DFT results

cubic InAs [F-43m], B-for-As substitution (B_As), charge -2 by DFT-PBEsol (remark: the host's gap nearly or wholly closes in this functional) → k_stretch(B–In) for the 4 nearest In atoms 6.7 eV/Å²